First-principles data

compound  symmetry  case  method  remark  result
rhombohedral Cd2Zn3S3Se2  R3m  -  PET-OMat-S (machine-learned potential)  -  shear modulus (Hill average) 22.83 GPa; Young's modulus (Hill average) 60.22 GPa; elastic constant C11 83.75 GPa; elastic constant C12 40.84 GPa; elastic constant C13 35.39 GPa; elastic constant C33 109.4 GPa
monoclinic Gd2Si2O7  C2/m  under 10 GPa pressure  DFT-PBEsol  without LO-TO splitting  highest zone-center phonon 1058 cm⁻¹